Simulation summary

PBEsol+U+D3(BJ) predicts that the (100) surface of Na2UO4 (Pbam) (11.4 Å film) has a calculated minimum direct energy gap of 2.696 eV.
HSE06 gives the (11-20) facet of ThCu2P2 (P-3m1, No. 164) (7.9 Å thin film) a calculated minimum direct energy gap of 1.330 eV.
HSE06 predicts that KScO2 (P6_3/mmc, No. 194) has a calculated minimum direct energy gap of 6.034 eV.
HSE06+D3 predicts that a two-dimensional crystal of HfSeH2 (R-3m, No. 166) (1L) has a calculated minimum direct energy gap of 1.649 eV and a directionally averaged hole effective mass (harmonic mean) of 0.443 m_e.
HISS+SOC predicts that the (110) facet of YAgSnTe3 (P2_1/m, No. 11) (7.6 Å thin film) has a calculated minimum direct energy gap of 1.639 eV.
HSE12s predicts that the (001) facet of Ba5P4 (Cmce, No. 64) (12.5 Å thin film) has a calculated minimum direct energy gap of 1.321 eV.
HSEsol gives the (10-10) facet of LiInSe2 (R-3m, No. 166) (6.7 Å thin film) a calculated minimum direct energy gap of 2.071 eV. Experimentally, bulk LiInSe2 (Pna21) has a band gap of 2.86 eV.
vdW-DF-cx gives the (010) facet of NaAuSe2 (P2_1/c, No. 14) (12.5 Å thin film) (remark: doubtful: the gap is so narrow that the bands may be crossed or inverted) a calculated minimum direct energy gap of 0.137 eV.
GGA-PBEsol predicts that the (110) facet of K2NaRhF6 (Fm-3m, No. 225) (5.9 Å thin film) has a calculated minimum direct energy gap of 1.935 eV.
LDA gives AgGaP2Se6 (P-31c, No. 163) a calculated minimum direct energy gap of 0.518 eV. As measured, AgGaP2Se6 (α, orthorhombic, Pbca) has a band gap of 2.6 eV.
PBEsol+D3(BJ) gives a thin film exposing the (100) face of CsAgBr2 (roughly 10 angstroms thick) a calculated minimum direct energy gap of 2.626 eV.
HSE06 gives PdTl2F6 (Fm-3m, No. 225) a calculated minimum direct energy gap of 3.700 eV.
HSE06 predicts that the (100) facet of Cu2InAlTe4 (I-4, No. 82) (15.2 Å thin film) has a calculated minimum direct energy gap of 1.772 eV.
HSE12s gives the (11-20) facet of InAl3N2As2 (P3m1, No. 156) (3.6 Å thin film) a calculated minimum direct energy gap of 2.838 eV.
HSEsol gives the (010) facet of BeZnS2 (Pmc2_1, No. 26) (12.5 Å thin film) a calculated minimum direct energy gap of 4.176 eV.
HSE06 gives the (100) facet of ordered LaP0.2As0.8 (Immm, No. 71) (8.6 Å thin film) a calculated minimum direct energy gap of 0.472 eV.
GGA-PBEsol predicts that the (100) surface of Sr2Ti2As2OF2 (I4/mmm) (8.0 Å film) has a calculated minimum direct energy gap of 0.255 eV.
r²SCAN gives the (110) facet of rock-salt PbS (12.5 Å thin film) a calculated minimum direct energy gap of 1.465 eV. In experiments on bulk PbS (rocksalt, Fm-3m), the smallest direct gap is 0.41 eV (300 K, direct).
LDA predicts that a two-dimensional crystal of ordered W0.4Mo0.6Se2 (Cm, No. 8) (2L) has a calculated minimum direct energy gap of 1.413 eV. As measured, bulk W0.4Mo0.6Se2 (alloy, P63/mmc) has a smallest direct gap of 1.55 eV (single crystal, 300 K, A exciton transition energy, exciton binding not added, piezoreflectance).
HSE06+D3 predicts that a two-dimensional crystal of Mo2SSe2Te (C2/m, No. 12) (2L) has a calculated minimum direct energy gap of 1.814 eV.
r²SCAN+D3(BJ) gives a two-dimensional crystal of romarchite (SnO) (2L) a calculated minimum direct energy gap of 2.563 eV. Measurements on bulk SnO (P4/nmm) find a smallest direct gap of 2.5 eV.
r²SCAN+D3(BJ) gives a two-dimensional crystal of InSbS (Cm, No. 8) (1L) a calculated minimum direct energy gap of 1.655 eV.
HSE06 gives the (100) facet of CuIrS2 (P2/m, No. 10) (5.9 Å thin film) a calculated minimum direct energy gap of 1.577 eV.
LDA predicts that the (010) facet of BaMgO2 (Pnma, No. 62) (8.7 Å thin film) has a calculated minimum direct energy gap of 2.330 eV.